Calculations on the reaction MoO2Cl2 → MoOCl2* + O* on (110)-oriented W with a (2×1) superstructure of O in threefold hollows (one O per two surface W atoms) (supercell area of 1.13 nm²) with r²SCAN+rVV10 (remark: this method missed its lab check on barriers; a higher saddle may lie on the way; a structure isn't fully relaxed; the path was followed in a higher electronic state) yield a saddle-point energy relative to the isolated reactants of -2.23 eV.
With RPBE//r²SCAN+rVV10, we obtain for the reaction Mo(CO)2(NO)* + H2 → Mo(CO)(NO)(H2)* + CO on TiN(111), with a full layer of O in the places of the next N, and H on one O in three, carrying the product of O-H* + Mo(MeCp)(CO)2(NO) → O-Mo(CO)2(NO)* + MeCpH (supercell area of 0.93 nm²) (remark: not checked against measurements) a reaction energy to the adsorbed products, relative to the separated reactants of 1.20 eV, a reaction energy including product desorption, relative to the separated reactants of 1.15 eV and a by-product desorption energy of -0.05 eV.
With transition-state theory on HSE06-D3(BJ)//r²SCAN+rVV10, we obtain for HfCl4 adsorbed on a full inhibitor layer of phenylphosphonic acid (bound by PhPO3H2 + OH* → PC6H6O3* + H2O; 3.4 per nm²) on amorphous SiO₂ film surface with an areal OH density of 4.1/nm² (supercell area of 1.45 nm²) (remark: not checked against measurements; one patch of a glass that a learned potential made; the slab has a lower form; with estimated vibrations) an Ea(molecular desorption, 250 °C) in the Arrhenius rate law of 1.57 eV, a log10 of the molecular desorption rate constant in s⁻¹ at 150 °C of -0.8, a log10 of the molecular desorption rate constant in s⁻¹ at 250 °C of 2.8 and a log10 of the molecular desorption rate constant in s⁻¹ at 350 °C of 5.3.
With transition-state theory on r²SCAN+rVV10, we obtain for HfCl4 adsorbed on aminated m-HfO₂(001) (3.8 μ-NH₂ and 3.8 μ-OH per nm²) (10 Pa gas pressure, 1.06 nm² cell) (remark: not checked against measurements; the slab has a lower form) a log10(equilibrium coverage) of the molecularly adsorbed species at 250 °C, as a fraction of sites and with reactions neglected of 0.0.